Simulation summary

PtTa6Sb (space group Pm-3, no. 200) by r²SCAN → volume dependence of the magnetic moment, ∂ln m/∂ln V 2.61, bulk modulus 215 GPa